Calculated properties

Sn2Mo2Se7S [Pm] | PBE+D3(BJ) | ρ_calc 6.278 g/cc | average nearest-neighbor distance 2.598 Å | a-axis lattice constant 6.243 Å | b-axis length 3.565 Å | lattice constant c 12.21 Å | cell angle beta (conventional cell) 99.34 degrees
Hf₃VO₈ [Cm] | r2SCAN meta-GGA | ρ_calc 7.231 g/cc | average nearest-neighbor distance 1.927 Å | a-axis lattice constant 12.89 Å | b-axis length 3.909 Å | lattice constant c 6.806 Å | cell angle beta (conventional cell) 106.9 degrees